Simulation summary

We ran HSEsol on LiBa2CuO4 (P4/mmm) and found that its stiffness matrix element C44 is 51.82 GPa, its maximum phonon frequency at Γ (simulation cell) is 581.8 cm-1, its Poisson's ratio ν_H in the Hill approximation is 0.326, its polycrystalline longitudinal elastic wave velocity v_l is 5.040 km s⁻¹, its v_t (polycrystal) is 2.561 km s⁻¹ and its Debye temperature from elastic wave velocities is 349.0 K.
When Bi1 Li1 Ru1 Ti1 (F-43m) is calculated with PBEsol, the stiffness matrix element C44 is 55.58 GPa, the Poisson's ratio ν_H in the Hill approximation is 0.346, the polycrystalline longitudinal elastic wave velocity v_l is 4.545 km s⁻¹, the v_t (polycrystal) is 2.205 km s⁻¹ and the Debye temperature from elastic wave velocities is 293.3 K.
When Ga1 Ir2 Zn1 (P4/mmm) is calculated with MACE-MPA-0 (machine-learned potential), the stiffness matrix element C44 is 102.6 GPa, the Poisson's ratio ν_H in the Hill approximation is 0.333, the polycrystalline longitudinal elastic wave velocity v_l is 4.696 km s⁻¹, the v_t (polycrystal) is 2.349 km s⁻¹ and the Debye temperature from elastic wave velocities is 325.6 K.
When Pd2Ni2GeSi (P4mm) is calculated with PET-OMat-S (machine-learned potential), the stiffness matrix element C44 is 56.35 GPa, the Poisson's ratio ν_H in the Hill approximation is 0.356, the polycrystalline longitudinal elastic wave velocity v_l is 5.206 km s⁻¹, the v_t (polycrystal) is 2.460 km s⁻¹ and the Debye temperature from elastic wave velocities is 347.5 K.
When C3 Ge2 Sn5 (I-4m2) is calculated with PET-OMat-S (machine-learned potential), the stiffness matrix element C44 is 46.86 GPa, the Poisson's ratio ν_H in the Hill approximation is 0.298, the empirical Vickers hardness estimate is 5.330 GPa, the polycrystalline longitudinal elastic wave velocity v_l is 4.493 km s⁻¹, the v_t (polycrystal) is 2.410 km s⁻¹ and the Debye temperature from elastic wave velocities is 289.6 K.
When Nb1 Ni1 Si1 (P4/nmm) is calculated with MACE-MPA-0 (machine-learned potential), the stiffness matrix element C44 is 105.1 GPa, the Poisson's ratio ν_H in the Hill approximation is 0.298, the polycrystalline longitudinal elastic wave velocity v_l is 6.828 km s⁻¹, the v_t (polycrystal) is 3.662 km s⁻¹ and the Debye temperature from elastic wave velocities is 508.2 K.
When As5 B2 In3 (R3m) is calculated with SevenNet-l3i5 (machine-learned potential), the stiffness matrix element C44 is 11.81 GPa, the Poisson's ratio ν_H in the Hill approximation is 0.402, the empirical Vickers hardness estimate is 1.573 GPa, the polycrystalline longitudinal elastic wave velocity v_l is 3.438 km s⁻¹, the v_t (polycrystal) is 1.391 km s⁻¹ and the Debye temperature from elastic wave velocities is 165.3 K.
We ran PET-OMAD-S (machine-learned potential) on LaPdGaZn (R3m) and found that its stiffness matrix element C44 is 28.59 GPa, its Poisson's ratio ν_H in the Hill approximation is 0.372, its polycrystalline longitudinal elastic wave velocity v_l is 3.538 km s⁻¹, its v_t (polycrystal) is 1.596 km s⁻¹ and its Debye temperature from elastic wave velocities is 196.0 K.